Computed values

| Formula | Symmetry | Case | Functional | Result |
|---|---|---|---|---|
| 8H-silicon carbide | P6₃mc, no. 186 | +5.4% shear, axes [112̄0] and [11̄00] | TM | median energy of the optical transitions 7.313 eV |
| PbLaPSe | R3m, no. 160 | - | PBEsol | formation energy -1.10 eV/atom |
| manganese monoxide (MnO) | Cm, no. 8 | at 8 GPa | BLYP | magnetic moment 0.00 μB/atom |
| Al₂B₃N₃Sb₂ | R3m, no. 160 | - | LDA | density of states within about 0.2 eV of the Fermi level 0.212 states/eV per atom |
| SnCl2F | I4/mmm | - | PBEsol+D3(BJ) | volume 28.8 Å³/atom |
| TiTaCo₃Ir | R3m, no. 160 | - | PBEsol | lattice constant a 4.700 Å; lattice constant c 12.10 Å; density 12.87 g/cm³; mean distance to the nearest neighbour 2.494 Å |
| IrNiSi | P4/nmm, no. 129 | at 6 GPa | r2SCAN+rVV10 | density of states within about 0.2 eV of the Fermi level 0.744 states/eV per atom |
| Be₂ZnS₂Se | Cmc2₁, no. 36 | - | r²SCAN | formation energy -1.05 eV/atom |